Computed values

HSE06 predicts that orthorhombic PdW4 (Fmmm, no. 69) has a minimum optical phonon frequency ω_min at the Γ point (imaginary modes negative) of -60.49 cm-1.
r2SCAN predicts that monoclinic F8InPd2 (C2/m, no. 12) has a minimum optical phonon frequency ω_min at the Γ point (imaginary modes negative) of 67.87 cm-1.
r2SCAN gives AuSi (Pnma) (on the lattice of AuAl) a minimum optical phonon frequency ω_min at the Γ point (imaginary modes negative) of 19.66 cm-1.
PBEsol gives tetragonal AgAlHg2S4 (I-42m, no. 121) a minimum optical phonon frequency ω_min at the Γ point (imaginary modes negative) of 28.22 cm-1.
rVV10 gives SiSbTe3 (P21/m) a minimum optical phonon frequency ω_min at the Γ point (imaginary modes negative) of 30.80 cm-1.
HSE06 gives tetragonal CoNbSi (P4/nmm, no. 129) a minimum optical phonon frequency ω_min at the Γ point (imaginary modes negative) of 155.6 cm-1.
MACE-MPA-0 (machine-learned potential) gives monoclinic CrFeMn2Ti2 (C2/m, no. 12) (keeping the Zr2CrMn2Fe lattice) a minimum optical phonon frequency ω_min at the Γ point (imaginary modes negative) of 117.7 cm-1.
GFN1-xTB (tight binding) gives trigonal Al2AsInP2 (P3m1, no. 156) a minimum optical phonon frequency ω_min at the Γ point (imaginary modes negative) of 33.00 cm-1.